DFT-r2SCAN run on an O vacancy with added 2 F near the interface of amorphous HfO2 on amorphous In2O3, 1.3 Å into the amorphous In2O3 from interface 1 (remark: one site in one model; a nearby site is lower; a lower state of another sort isn't counted; a lower structure may be missing; not checked against measurements) finished: passivation reaction energy (negative if exothermic) exchanging atoms with F2 molecules (Fermi level at mid-gap of amorphous In2O3) = -5.26 eV, passivation reaction energy (negative if exothermic) from 2 HF, releasing H2 (Fermi level at mid-gap of amorphous In2O3) = 0.38 eV
ωB97M-V/SMD//B3LYP-D4 run on acid hydrolysis of the Si-O bond in the silicon oxynitride cluster model SiF3-OSi(NH2)3 by aqueous H3O⁺, 3 further explicit waters, etchant at 1 mol/L, associative path (remark: this method missed its lab check) finished: Gibbs energy of the reactant complex relative to the separated reactants (25 °C) = -2.8 kJ/mol, Gibbs energy of the first intermediate relative to the separated reactants (adduct, 25 °C) = -9.7 kJ/mol, Gibbs energy of the second intermediate relative to the separated reactants (adduct, 25 °C) = -24.5 kJ/mol, Gibbs energy of the third transition state relative to the separated reactants (H transfer, 25 °C) = 1.3 kJ/mol, Gibbs energy of the third intermediate relative to the separated reactants (adduct, 25 °C) = 1.2 kJ/mol, Gibbs energy of the fourth transition state relative to the separated reactants (Si-O breaks, 25 °C) = 4.3 kJ/mol
B2GP-PLYP-D3(BJ)//ωB97X-D3(BJ) run on reaction C2HCl3(g) → CCl2CCl(g) + H(g), parent molecule: trichloroethylene (remark: not checked against measurements) finished: bond dissociation energy at 0 K = 4.66 eV
LAK on r2SCAN geometries run on amorphous In-Ga-Zn-O (In:Ga:Zn = 3:1:1), In atom (neighbours O at 2.11, 2.16, 2.17, 2.17, 2.22 and 2.35 Å; nearest metal Zn at 2.95 Å; 3.39 Å from the defect) at an O vacancy holding one H (charge 0; as H on metal; the missing O was bonded to 3 In and 1 Ga; nearest metals Ga at 1.6 Å, In at 2.3 Å, In at 2.5 Å, In at 3.6 Å and Ga at 3.8 Å) (remark: not checked against measurements; a learned potential made the glass; it may ionize in a larger cell; the isotropic part lacks core polarization; this form is never the stable one in HSE06) finished: isotropic ¹¹⁵In hyperfine coupling = 86.0 MHz, principal ¹¹⁵In hyperfine value (smallest in size) = 81.0 MHz, principal ¹¹⁵In hyperfine value (middle in size) = 82.0 MHz, principal ¹¹⁵In hyperfine value (largest in size) = 96.0 MHz
RPBE-D3//r2SCAN+rVV10 run on atomic O adsorbed on α-cristobalite SiO2(101) with 4.9 F per nm², coverage 0.61 per nm² (remark: not checked against measurements; a bond of the surface opens) finished: adsorption energy (negative if bound) = -1.08 eV, adsorption energy (against half a free O2 molecule) = 1.81 eV
r2SCAN on r2SCAN+rVV10 geometries run on Ru(0001)-(2×2) with 0.25 ML of O in hcp sites, C atom (bonded to 2 H, N and C) of intact adsorbed BuNH2, coverage 0.99 per nm² finished: Bader charge of C (ground state) = 0.31 e, Bader charge of C (with the core hole, counting its charge) = -0.77 e, adsorbate's gain of Bader electrons with the core hole (which overstates the charge transfer) = 0.34
ωB97M-V//ωB97X-D3(BJ) run on gas-phase dissociation CH2FCN⁻ (much stretched) → CHFCN + H⁻, parent molecule: fluoroacetonitrile (remark: not checked against measurements) finished: dissociation energy at 0 K = 3.14 eV
DFT-r2SCAN run on amorphous In-Ga-Zn-O (In:Ga:Zn = 3:1:2), O atom (bonded to 2 In and 1 Ga; 3.57 Å from the defect) at interstitial H (charge -1; as a hydroxyl; nearest metals Ga at 2.5 Å, In at 2.8 Å, Zn at 2.8 Å, Zn at 3.2 Å and Ga at 3.3 Å) (remark: such values missed their lab check; a learned potential made the glass; it may ionize in a larger cell; metals trap two of the electrons, and in HSE06 such forms are almost never as stable as charge +1) finished: quadrupole coupling C_Q of ¹⁷O = 3.99 MHz, field-gradient asymmetry η = 0.78
DFT-r2SCAN run on fluorite CoSi2 Σ11 (113)[1-10] STGB containing Mn substituted for Co, 2.13 solute atoms per nm² (remark: the functionals differ on the solute's moment) finished: magnetic moment of the Mn solute = 1.80 μB
DFT-PBEsol run on H-terminated Si(111) (one H per surface Si atom), band of the Si-H stretch of SiH bonded to three Si (9 modes per cell), 1.2 nm² cell (remark: not checked against measurements) finished: infrared intensity (per cell, field normal to the surface) = 100 km/mol
detailed balance with unit sticking on optB88-vdW//rev-vdW-DF2 run on cyclo-CH2CH2CH2CHCH adsorbed on Ir(111) (remark: the same calculation in rev-vdW-DF2 missed its lab check on binding energies) finished: log10 of the desorption rate constant in s⁻¹ (200 °C) = 2.3, log10 of the desorption rate constant in s⁻¹ (300 °C) = 5.1, log10 of the desorption rate constant in s⁻¹ (400 °C) = 7.0
HSE06 on r2SCAN geometries run on amorphous In-Ga-Zn-O (In:Ga:Zn = 1:3:2), O atom (bonded to 1 In, 1 Ga and 1 Zn; 3.71 Å from the defect) at interstitial H (charge +1; as a hydroxyl; nearest metals Ga at 2.5 Å, In at 2.6 Å, Zn at 2.7 Å, Ga at 2.9 Å and Ga at 3.3 Å) (remark: such values missed their lab check; a learned potential made the glass) finished: quadrupole coupling C_Q of ¹⁷O = 4.71 MHz
transition-state theory on r2SCAN+rVV10 run on amorphous WO3, OH coverage 4.1 nm⁻² (native WOx model), pyridine adsorbed, 1.46 nm² cell (remark: not checked against measurements; one patch of a glass that a learned potential made) finished: Arrhenius activation energy of molecular desorption (250 °C) = 1.08 eV, log10 of the prefactor of molecular desorption in s⁻¹ (250 °C) = 17.3, log10 of the rate constant of molecular desorption in s⁻¹ (150 °C) = 4.4, log10 of the rate constant of molecular desorption in s⁻¹ (250 °C) = 6.9, log10 of the rate constant of molecular desorption in s⁻¹ (350 °C) = 8.6, log10 of the rate constant of molecular desorption in s⁻¹ (450 °C) = 9.7
DFT-PBEsol run on diffusion of the Si self-interstitial along the coincidence interface of B20 CoSi(001) with Ta-terminated WC-type TaN(0001), matched at 8:21 surface cells, rotated by 0°, TaN strained by -0.5% and -1.5% (remark: the same calculation in r2SCAN missed its lab check; an idealized interface; a path might leave an antisite behind; not relaxed in its magnetic state; the interface was relaxed in a higher electronic state) finished: migration barrier (along [100]) = 2.00 eV, migration barrier (along [010]) = 2.00 eV
DFT-r2SCAN run on amorphous In-Ga-Zn-O (In:Ga:Zn = 1:3:6), O atom (bonded to 2 Ga; 3.88 Å from the defect) at an O vacancy (charge 0; the missing O was bonded to 2 Ga and 1 Zn; nearest metals Ga at 1.3 Å, Ga at 1.7 Å, Zn at 2.3 Å, Ga at 3.1 Å and Zn at 3.1 Å) (remark: not checked against measurements; a learned potential made the glass; with the core hole its sign may differ) finished: initial-state O 1s binding-energy shift (relative to its element's mean in the defect-free film) = -0.47 eV, initial-state O 1s binding-energy shift (relative to the same atom without the defect) = 0.21 eV
harmonic transition-state theory on r2SCAN+rVV10//rev-vdW-DF2 run on reaction Ta(Cp)* → Ta(cyclo[CCHCHCHCH])* + H* on Al-terminated Al3Ta(110) (remark: the same calculation in rev-vdW-DF2 missed its lab check on barriers) finished: log10 of the forward rate constant in s⁻¹ (200 °C) = -6.0, log10 of the forward rate constant in s⁻¹ (300 °C) = -2.8, log10 of the forward rate constant in s⁻¹ (400 °C) = -0.5, log10 of the backward rate constant in s⁻¹ (300 °C, per site at unit coverages) = 5.0
PBE0-D3(BJ) on r2SCAN+rVV10 geometries run on a-BN (sp²), one Ar atom, at one cell's lowest site, centred 3.05 Å from the nearest atom of the undisturbed glass, closest contact Ar to B 3.09 Å (remark: not checked against measurements; the glass is a bond-switching model) finished: solution energy (from the free gas, negative if bound) = -0.19 eV
LAK on r2SCAN geometries run on a-InGaZnO4 model prepared by cooling at 3 K/ps, In atom (neighbours O at 2.05, 2.08, 2.16, 2.19 and 2.29 Å; nearest metal In at 3.14 Å; 4.93 Å from the defect) at an O vacancy (charge +1; the missing O was bonded to 1 In, 1 Ga and 2 Zn; nearest metals Ga at 1.8 Å, Zn at 1.9 Å, In at 2.5 Å, Zn at 2.8 Å and Ga at 3.6 Å) (remark: a learned potential made the glass; it may ionize in a larger cell; this form is never the stable one in HSE06) finished: net s spin on the atom (in its PAW sphere) = 0.006 electrons, net p spin on the atom (in its PAW sphere) = 0.003 electrons, net d spin on the atom (in its PAW sphere) = 0.000 electrons
optB88-vdW//rev-vdW-DF2 run on elementary step CH3NC(CH3)NCH* → CH2NC(CH3)NCH* + H* at the Al/Co-terminated (110) surface of CoAl (remark: not checked against measurements) finished: reaction energy (each species adsorbed separately) = -0.03 eV
HSE06 on r2SCAN+rVV10 geometries run on layered hexagonal AlN doped with 16.7 cat% In, held flat, clamped to the wurtzite phase's (0001) plane at -1% biaxial strain, one quasi-random Al40In8N48 cell (remark: this method missed its lab check) finished: theoretical band gap (counting any defect levels) = 3.8 eV
r2SCAN-D4//ωB97X-D3(BJ) run on reaction OsO3F(g) → OsO2F(g) + O(g) (remark: not checked against measurements) finished: bond dissociation energy at 0 K = 4.32 eV
optB88-vdW//r2SCAN+rVV10 run on bare (110) face of molybdenum, reaction MoCl5 → MoCl4* + Cl* at a full inhibitor layer of 3-hexyne (bound by hexyne → C6H9* + ½ H2; 3.3 per nm²), less one molecule per cell,, 1.54 nm² cell (remark: not checked against measurements; an unconfirmed saddle) finished: transition-state energy (relative to the separated reactants) = -4.12 eV, activation barrier (from the adsorbed state) = 0.34 eV
HSE06 (relaxed in HSE06) run on interstitial O in amorphous Ga-Zn oxide (Ga:Zn = 1:5), at a site where it rests at charge 0 as a peroxide ion, with O bonded to Ga at 1.94 Å, Zn at 2.05 Å, Zn at 2.23 Å, and O bonded to Zn at 1.97 Å, Zn at 2.14 Å (remark: a learned potential made the glass; not checked against measurements, and a related check on crystals missed; one site in one model) finished: transition level above valence band (0/-2) = 1.41 eV
r2SCAN on r2SCAN+rVV10 geometries run on freestanding HfO2 membrane with (001) faces and 6 cation layers, derived from the monoclinic P21/c polymorph, with 2 H2O taken up on each face per 26 Å² cell (remark: the same calculation in r2SCAN+rVV10 missed its lab check) finished: surface energy (mean of both faces, relative to the crystal and free H2O at 0 K) = -0.1 J/m², energy change from the bare film (per H2O taken up, negative if favorable) = -1.523 eV